ωB97X-D3(BJ) run on gaseous SiHBr2⁻, singlet, anion of: dibromosilyl radical finished: zero-point energy EZP = 0.262 eV
ωB97X-D3(BJ) run on gaseous TaO(NH2)3, name: triamidooxotantalum finished: zero-point energy EZP = 2.131 eV
ωB97X-D3(BJ) run on gaseous Rh(acac)3, name: tris(acetylacetonato)rhodium finished: zero-point energy EZP = 9.364 eV
ωB97X-D3(BJ) run on gaseous Ru(NH2)2⁻, quartet, anion of: diamidoruthenium (remark: a structure keeps a stray imaginary mode) finished: zero-point energy EZP = 1.246 eV, highest harmonic frequency = 3656 cm⁻¹
ωB97X-D3(BJ) run on gaseous TaO2I⁻, doublet, anion of: iododioxotantalum finished: zero-point energy EZP = 0.157 eV
ωB97X-D3(BJ) run on gaseous NbCl4(SMe)⁺, doublet, cation of: tetrachloro(methanethiolato)niobium finished: zero-point energy EZP = 1.210 eV
ωB97X-D3(BJ) run on gaseous Cr(CO)6⁺, doublet, cation of: hexacarbonylchromium finished: zero-point energy EZP = 1.343 eV
ωB97X-D3(BJ) run on gaseous V(OMe)⁻, quartet, anion of: methoxovanadium finished: zero-point energy EZP = 1.095 eV, lowest harmonic vibrational wavenumber = 106 cm⁻¹, highest harmonic frequency = 2992 cm⁻¹